DFT results

Formula  Symmetry  Functional  Result  experiment
Sr4HgAs2S2  #139  r2SCAN  D_calc 4.60 g/cm3; formation energy ΔE_cp relative to the most competing phases 49 meV atom⁻¹; cohesion energy 3.77 eV per atom  -
manganese telluride  #129  r2SCAN+rVV10  D_calc 5.27 g/cm3; cohesion energy 3.55 eV per atom  MnTe (P63/mmc): cohesive energy 585 kJ/mol (heats of formation); MnTe (hexagonal, P63/mmc): density 6 g/cm³ (298 K)
Cd3SiO5  R3m  r2SCAN  D_calc 6.32 g/cm3; formation energy ΔE_cp relative to the most competing phases 60 meV atom⁻¹; cohesion energy 4.28 eV per atom  -
La2WReN6  #148  r2SCAN  D_calc 9.74 g/cm3; formation energy ΔE_cp relative to the most competing phases 15 meV atom⁻¹; density of states at the Fermi level 0.16 per eV per atom  -
Fe3Ga2  #12  r2SCAN  D_calc 7.45 g/cm3; formation energy ΔE_cp relative to the most competing phases 49 meV atom⁻¹; cohesion energy 4.01 eV per atom; density of states at the Fermi level 0.42 per eV per atom  -
Ti2Si2O7  C2/m  r2SCAN+U  D_calc 3.60 g/cm3; formation energy ΔE_cp relative to the most competing phases 3 meV atom⁻¹  -
NiB4  #166  r2SCAN  D_calc 4.65 g/cm3; formation energy ΔE_cp relative to the most competing phases 65 meV atom⁻¹; cohesion energy 5.92 eV per atom; density of states at the Fermi level 0.16 per eV per atom  -
Ba2CuInO3Te  #129  r2SCAN+rVV10  D_calc 6.77 g/cm3; formation energy ΔE_cp relative to the most competing phases 9 meV atom⁻¹; cohesion energy 4.81 eV per atom  -
TiSn27O42  #146  rev-vdW-DF2  D_calc 5.39 g/cm3; formation energy ΔE_cp relative to the most competing phases 45 meV atom⁻¹  -
La11AgAl6B60  #123  PBEsol  D_calc 4.72 g/cm3; formation energy ΔE_cp relative to the most competing phases 14 meV atom⁻¹; density of states at the Fermi level 0.14 per eV per atom  -
Zn19Hf11Zr8TaN40  Cm  r2SCAN  D_calc 8.03 g/cm3; formation energy ΔE_cp relative to the most competing phases 37 meV atom⁻¹; cohesion energy 5.46 eV per atom; density of states at the Fermi level 0.14 per eV per atom  -
titanium diarsenide  #62  r2SCAN  D_calc 6.50 g/cm3; formation energy ΔE_cp relative to the most competing phases 19 meV atom⁻¹; cohesion energy 4.15 eV per atom; density of states at the Fermi level 0.19 per eV per atom  -
Ba4Nb6O13  #139  r2SCAN  D_calc 6.65 g/cm3; formation energy ΔE_cp relative to the most competing phases 29 meV atom⁻¹; cohesion energy 6.52 eV per atom; density of states at the Fermi level 0.14 per eV per atom  -
TlLuO2  #166  r2SCAN  D_calc 10.59 g/cm3; formation energy ΔE_cp relative to the most competing phases 104 meV atom⁻¹; cohesion energy 5.58 eV per atom  -
LuTe2  P-3m1  rev-vdW-DF2  D_calc 7.39 g/cm3; formation energy ΔE_cp relative to the most competing phases 162 meV atom⁻¹; density of states at the Fermi level 0.76 per eV per atom  -
KGe3P3  Pbam  r2SCAN+rVV10  D_calc 3.37 g/cm3; formation energy ΔE_cp relative to the most competing phases 10 meV atom⁻¹; cohesion energy 3.64 eV per atom  -